r2SCAN with HSE06 band edges gives Zr₃Si₂ in contact with Si(001), with segregated B (remark: this method failed its lab check) an n-type Schottky barrier height of 0.22 eV and a p-type Schottky barrier height of 0.90 eV.
r2SCAN with HSE06 band edges gives Ni₂Si in contact with Si(110), with segregated As (remark: this method failed its lab check) an n-type Schottky barrier height of 0.17 eV and a p-type Schottky barrier height of 0.95 eV.
r2SCAN with hybrid band edges predicts that a film of a-Nb₀.₈Sn₀.₂O₂.₄ on GaN (remark: a learned potential made the glass; this method failed a lab check: barrier for electrons) has a conduction-band offset (Nb₀.₈Sn₀.₂O₂.₄ minus GaN) of 0.661 eV.
r2SCAN with hybrid band edges gives a film of a-B₀.₆Zn₀.₄O₀.₇₉N₀.₃₄ on Si (remark: a learned potential made the glass; this method failed its lab check) a conduction-band offset (B₀.₆Zn₀.₄O₀.₇₉N₀.₃₄ minus Si) of 1.732 eV and a valence-band offset (Si minus B₀.₆Zn₀.₄O₀.₇₉N₀.₃₄) of 2.563 eV.